First-principles data

At the DFT-r2SCAN level, the Re$_2$C (0001) surface (No. 194) shows a work function Φ of 5.9 eV.

At the DFT-r2SCAN level, the (01-11) surface of V2N (P-3m1) shows a surface formation energy of 2.0 J/m2.

According to DFT-r2SCAN, fct CoPt has a K$_0$ of 230 GPa.

At the r²SCAN+rVV10 level, KYTe2 (R-3m) shows a maximum directional lattice thermal conductivity at 300 K from the Boltzmann transport equation with r2SCAN of 4.20 W/m-K and a gain in phonon thermal conductivity at 300 K on removing isotope scattering (r2SCAN with a dispersion correction) of 2.0 %.

According to DFT-r2SCAN, CdAlSbS (No. 29) has a K$_0$ of 54 GPa.

According to AMSET without the carriers' screening of phonons (r²SCAN's bands fitted to HSE06's, with spin-orbit coupling), KTiPSe$_5$ (No. 12) has a relative contribution of polar optical phonons to hole scattering in the pure crystal at 600 K of 96 %, a p-type power factor anisotropy at 600 K (AMSET, best-axis peak over worst-axis value at the same doping) of 2.8, an AMSET best-axis power factor S²σ at optimal hole doping at 600 K of 4.6 μW/(cm K²), a p-type conductivity at p = 10¹⁹ cm⁻³ and 600 K (AMSET) of 2 S/cm and a hole drift mobility μ computed using AMSET at a carrier density of 10¹⁹ cm⁻³ and 600 K of 1 cm²/Vs.

According to DFT-r2SCAN, Al$_4$CO$_4$ (No. 36) has a κ$_L$ along a at 300 K (BTE, r2SCAN) of 59.75 W/m-K, a lattice thermal conductivity along the b axis at 300 K (BTE, r2SCAN) of 37.10 W/m-K, a c-axis κ$_{lat}$ at 300 K from first-principles Boltzmann transport (r²SCAN) of 46.35 W/m-K, a phonon mean free path at which the normalized cumulative κ$_L$ reaches 0.5 (BTE with r2SCAN, T = 300 K) of 201.1 nm, an isotope-pure κ$_{ph}$ at T = 300 K, averaged over directions (BTE, r2SCAN) of 47.82 W/m-K and a Γ$_{4ph}$/Γ$_{total}$ of heat-carrying phonons at 300 K (r2SCAN, BTE) of 3.0 %.

According to r²SCAN+rVV10, the ordered In$_{1.5}$Al$_{0.5}$Cl$_3$ (221) surface (No. 36) has a surface formation energy of 0.1 J/m2.